A sulfur substitutional on selenium in Pd<sub>5</sub>Se<sub>2</sub> (P-1, no. 2) (1 out of 8) was studied in PET-MAD-S 1.6 (machine-learned potential), where its substitution energy E<sub>sub</sub> equals -0.15 eV. Within MS-PBEl, Al<sub>4</sub>Cu<sub>2</sub>CoPt (I4/mmm, no. 139) is found to have a calculated energy band gap of 0.00 eV. A bismuth substitutional on molybdenum (site 2 of 2) in Mo<sub>3</sub>TaSe<sub>8</sub> (Imm2, no. 44) (1 out of 6) was studied in r2SCAN+D3(BJ), where its substitution energy E<sub>sub</sub> equals 4.78 eV. Within TM, a tantalum substitutional on titanium in Al<sub>5</sub>NiTi (R3m, no. 160) (1 out of 4) is found to have a DOS within ~0.4 eV of E<sub>F</sub> of 0.503 states/eV per atom. Within HSE12s, a lutetium substitutional on titanium (11-fold site) in SnTi<sub>2</sub> (P6<sub>3</sub>/mmc, no. 194) (25% Lu substitution) is found to have a DOS within ~0.4 eV of E<sub>F</sub> of 0.713 states/eV per atom. Within hybrid DFT (HSE06), neutral boron at an interstitial site in Hf<sub>4</sub>NO (P-1, no. 2) (simulation box of 36 atoms) is found to have a DOS within ~0.4 eV of E<sub>F</sub> of 0.326 states/eV per atom. Within hybrid DFT (HSE06), La4BiP2Te (P2/m) is found to have a volume per atom of 31.0 Å³ per atom. Neutral antisite indium on the gallium sublattice (site 1 of 5) in a sheet of Ga<sub>5</sub>InTeSe<sub>5</sub> (simulation box of 36 atoms) was studied in hybrid DFT (HSE06) (remark: doubtful), where its IP equals 6.01 eV. SnNiNb(110) (F-43m, no. 216) (d<sub>slab</sub> = 8.4 Å) was studied in DFT (r2SCAN), where its ⟨d<sub>NN</sub>⟩ equals 2.513 Å, its z<sub>max</sub> − z<sub>min</sub> of the slab's atomic positions equals 6.866 Å and its shortest nearest-neighbor distance equals 2.416 Å. Within DFT (LDA), a niobium substitutional on tantalum in TaZrS<sub>2</sub>Te<sub>2</sub> (P3m1, no. 156) (1 out of 4) is found to have a DOS within ~0.4 eV of E<sub>F</sub> of 0.499 states/eV per atom. Sc<sub>4</sub>YMg (P4/mmm, no. 123) was studied in DFT-PBEsol, where its lowest zone-center optical phonon frequency (negative if imaginary) equals 82.64 cm-1. Neutral carbon at an interstitial site in Sn<sub>2</sub>Zr<sub>3</sub>Sc (P-4m2, no. 115) (24-atom host supercell, chemical potentials taken from the elemental phases) was studied in DFT (r2SCAN), where its formation energy equals -0.98 eV. A (110)-cut slab of SnPd<sub>5</sub> (t<sub>film</sub> ≈ 9 Å, surface ∥ parent {111}_cubic) was studied in hybrid DFT (HSE06), where its DOS within ~0.2 eV of E<sub>F</sub> equals 0.387 states/eV per atom. Within hybrid DFT (HSE06), In<sub>3</sub>Ni<sub>2</sub>(11-20) (P-3m1, no. 164) (d<sub>slab</sub> = 4.4 Å) (remark: doubtful) is found to have a DOS within ~0.2 eV of E<sub>F</sub> of 0.370 states/eV per atom. A cobalt substitutional on silver in silver dichromate (C2/m, no. 12) (1 out of 6) was studied in hybrid DFT (HSE06) (remark: doubtful), where its calculated largest energy gap near the Fermi level equals 0.880 eV, its calculated HOMO-LUMO energy gap ΔE<sub>HL</sub> equals 0.098 eV, its net magnetic moment of the simulation cell (spin only) equals 2 μB and its largest local magnetic moment (spin contribution) equals 2.690 μB. A neutral Te-on-Zn antisite (next to 2 Se and 2 Te) in Zn4SSeTe2 (Pmm2) (32-atom cell, from the pure elements) was studied in r2SCAN+D4, where its formation energy equals 3.60 eV. Within DFT-PBEsol, a neutral aluminum-site vacancy (site 1 of 6) in Al<sub>3</sub>GaAs<sub>4</sub> (P3m1, no. 156) (simulation box of 64 atoms) is found to have a largest local magnetic moment (spin contribution) of 0.213 μB. InMgSr<sub>3</sub>(001) (Cmcm, no. 63) (d<sub>slab</sub> = 5.8 Å) was studied in hybrid DFT (HSE06), where its DOS within ~0.2 eV of E<sub>F</sub> equals 0.646 states/eV per atom. Pb substituting for La in MgLa2GeO6 (R-3) (1 in 6) was studied in PBEsol+SOC, where its net magnetic moment of the simulation cell (spin only) equals 0.971 μB, its largest local magnetic moment (spin contribution) equals 0.195 μB and its maximum absolute local orbital moment equals 0.002 μB. Pb substituting for Al (8-fold site) in HfNi4Al3 (R-3m) (1 in 12) was studied in DFT-PBEsol, where its substitution energy E<sub>sub</sub> equals 2.54 eV. Within DFT (r2SCAN), Bi<sub>5</sub>Ba (Immm, no. 71) is found to have a formation energy of -0.32 eV atom⁻¹. CrMo<sub>4</sub>Nb(110) (P4/mmm, no. 123) (d<sub>slab</sub> = 8.8 Å) was studied in hybrid DFT (HSE06), where its calculated energy band gap equals 0.00 eV. Within hybrid DFT (HSE06), Lu4Zr3O12 (P-1) is found to have a calculated largest energy gap near the Fermi level of 5.882 eV and a calculated HOMO-LUMO energy gap ΔE<sub>HL</sub> of 5.882 eV. A neutral calcium-site vacancy in Au<sub>3</sub>YCa<sub>2</sub> (Cmmm, no. 65) (24-atom host supercell, chemical potentials taken from the elemental phases) was studied in vdW-DF2 (remark: doubtful: it includes the strain energy of another functional's geometry), where its formation energy equals 1.61 eV. Within hybrid DFT (HSE06), a neutral platinum-site vacancy (10-fold site) in AlPtHf (P-62c, no. 190) (simulation box of 36 atoms) is found to have a DOS within ~0.4 eV of E<sub>F</sub> of 0.318 states/eV per atom. Within DFT-PBEsol, the (10-10) surface of Mg4AuZn3 (R-3m) (5.3 Å film) is found to have a workfunction of 3.80 eV. Within DFT-PBEsol, substitutional germanium in gold (Fm-3m, no. 225) (1 out of 27) (remark: doubtful) is found to have a substitution energy E<sub>sub</sub> of 0.07 eV. Ni3AgIn2 (P-6m2) was studied in DFT (r2SCAN), where its a-axis length equals 5.141 Å and its lattice constant c equals 4.345 Å. Within r2SCAN+SOC, a neutral molybdenum-site vacancy (next to 3 Mo, 3 Ta and 2 Ti) in Mo<sub>3</sub>TaTi<sub>2</sub> (P3m1, no. 156) (simulation box of 36 atoms) is found to have a DOS within ~0.4 eV of E<sub>F</sub> of 1.017 states/eV per atom. Within r2SCAN+rVV10, Cu<sub>2</sub>Co<sub>3</sub>(10-11) (R-3m, no. 166) (d<sub>slab</sub> = 8.5 Å) (remark: doubtful: it includes the strain energy of another functional's geometry) is found to have a surface formation energy of 2.60 J/m2. Within hybrid DFT (HSE06), the (110) surface of Sr3Mg2Al4 (C2/m) (8.8 Å film) (remark: doubtful: it includes the strain energy of another functional's geometry) is found to have a surface formation energy of 0.52 J/m2. Neutral antisite platinum on the selenium sublattice in PtLa<sub>2</sub>Se (P6<sub>3</sub>/mmc, no. 194) (simulation box of 32 atoms) was studied in hybrid DFT (HSE06), where its DOS within ~0.4 eV of E<sub>F</sub> equals 0.511 states/eV per atom.